Calculated properties

We ran transition-state theory on rev-vdW-DF2//r2SCAN+rVV10 on the reaction [C6H4N3]* + Mo(CO)6 → [C6H4N3]Mo(CO)5* + CO at a full inhibitor layer of benzotriazole (bound by benzotriazole + OH* → C6H4N3* + H2O; 3.6 per nm²) on amorphous Al2O3 surface bearing 7.2 OH groups per nm² (lateral cell area 1.11 nm², under 10 Pa of gas) (remark: not checked against measurements; one patch of a glass that a learned potential made; the slab has a lower form; with estimated vibrations) and found that its Arrhenius activation energy for reaction from the adsorbed state (250 °C) is 1.87 eV, its log10(k/s⁻¹) from the adsorbed state at 250 °C is -5.7, its log10(k_rev/s⁻¹) at 250 °C is 4.4 and its base-10 logarithm of the reactive sticking coefficient, 250 °C is -18.6.
We ran r2SCAN meta-GGA on an O atom (bonded to 1 In, 2 Ga and 1 Zn; 2.87 Å from the defect) at interstitial H (charge -1; as a hydroxyl; nearest metals Zn at 2.3 Å, Zn at 2.4 Å, Ga at 2.7 Å, Zn at 2.7 Å and Ga at 2.7 Å) in amorphous 2:2:1 indium-gallium-zinc oxide (remark: not checked against measurements; a learned potential made the glass; the structure isn't a minimum in HSE06; metals trap two of the electrons, and in HSE06 such forms are almost never as stable as charge +1; without the cell's charged background, about 0.2 eV higher per unit of positive charge; with the core hole its sign may differ) and found that its O 1s XPS binding energy shift (initial-state approximation) referenced to the mean of all O sites in the defect-free film is 0.12 eV and its O 1s binding energy shift without final-state effects, relative to the same atom in the absence of the defect is 0.22 eV.
We ran r2SCAN with HSE06 band edges on Zr on Al's site in GaAl7N8 (Cm) (an ordered alloy, on the 4b site with 4 N neighbours at a mean 1.89 Å) (remark: a further charge may be stable; this method missed its lab check) and found that its highest stable charge state is 1 e and its lower limit of the stable charge states is 0.00 e.
We ran HSE06 on r2SCAN geometries on a Ga atom (bonded to 5 O at 1.85 to 2.07 Å) in InGaZnO4 with an amorphous structure (quenched sample no. 2, free of defects) (remark: such values missed their lab check; a learned potential made the glass; the sign means little, as η is near 1) and found that its ⁷¹Ga NMR quadrupolar coupling parameter C_Q is -22.9 MHz.
We ran rev-vdW-DF2 on the band of the Si-C stretch of CH3 bonded to Si (mixed with the motion of the slab's own bonds; 4 modes per cell) on amorphous SiO2 with 4.1 Si-CH3 per nm² (1.5 nm² surface cell) (remark: not checked against measurements; one small patch, and a learned potential made the glass; less sure, as it couples to atoms that were held) and found that its infrared intensity per cell for polarization perpendicular to the surface is 89 km/mol.
We ran ωB97M-V//ωB97X-D3(BJ) on the gas-phase dissociation ZnMe2(PMe3)⁺ → ZnMe(PMe3) + CH3⁺ (remark: not checked against measurements) and found that its E_diss at 0 K is 5.67 eV.
When Ti-doped wurtzite Zn0.67Mg0.33O with Ti on 2.08% of cation sites and charge-compensating vacancies on 2.08% of cation sites (zero stress, one Zn30Mg16TiO48 special quasirandom structure (SQS)) is calculated with r2SCAN+rVV10 (remark: not checked against measurements), the static dielectric constant perpendicular to c at fixed strain is 7.44 and the static dielectric constant along c at fixed strain is 8.76.
We ran r2SCAN meta-GGA on a Si dangling bond (backed by two Si and one O) with added H near the interface of HfO2/nitrided SiO2 on Si(001) (0.4 Å deep in Si, interface 1, top SiO2/Si(001) interface) (remark: one site in one model; a lower structure may be missing; the same calculation in HSE06 missed its lab check) and found that its hydrogen binding energy at ε_F = ε_VBM(Si), taking interstitial H at a depth of 6.5 Å in Si as the reference (positive when binding is favourable) is 2.31 eV, its H binding energy referenced to an interstitial site 6.5 Å inside the Si (Fermi level at the center of the Si bandgap, positive if favorable) is 2.70 eV and its binding energy relative to interstitial H at a depth of 6.5 Å in the Si (positive if bound) with the Fermi level at the Si conduction band minimum is 2.65 eV.
When an O atom (bonded to 2 In and 1 Ga; 3.35 Å from the defect) at an O vacancy holding one H (charge -1; as H on metal; the missing O was bonded to 1 In and 2 Ga; nearest metals Ga at 1.5 Å, In at 1.6 Å, Ga at 2.3 Å, Ga at 3.3 Å and Zn at 3.6 Å) in amorphous In-Ga-Zn oxide (In:Ga:Zn = 1:4:1) is calculated with HSE06 on r2SCAN geometries (remark: such values missed their lab check; a learned potential made the glass; metals trap two of the electrons, and in HSE06 such forms are almost never as stable as charge +1), the C_Q(¹⁷O) is 5.86 MHz.
When InMe3 adsorbed on a free monolayer of MoS2 (molecularly adsorbed at 0.72 per nm²) is calculated with HSE06-D3//r2SCAN+rVV10 (remark: not checked against measurements), the E_ads (negative for stable adsorption) is -0.82 eV.
When the reaction N-H* + Ge2H6 → N-GeH2(GeH3)* + H2 on NH2/NH-terminated amorphous Si3N4 (4.3 NH2/nm², 4.3 NH/nm²) (surface cell area 1.16 nm²) is calculated with r2SCAN+rVV10 (remark: this method missed its lab check on barriers; its edge-sharing tetrahedra may be unusually reactive; one patch of a glass that a learned potential made; the slab has a lower form), the activation energy from the adsorbed state is 1.93 eV and the E_TS relative to the separated reactants is 1.43 eV.
When the dissociation of adsorbed CNH into adsorbed CN and H on Mo(321) is calculated with optB88-vdW//rev-vdW-DF2 (remark: the same calculation in rev-vdW-DF2 missed its lab check), the activation energy (E_a) relative to the adsorbed reactant state is 1.10 eV.